DFT-HSE06 predicts that Y2CuAgSe4 (Pm) (remark: doubtful: it includes the strain energy of another functional's geometry) has an energy of mixing from YCuSe2 and YAgSe2 in the P2/m structure of 11.13 meV/atom.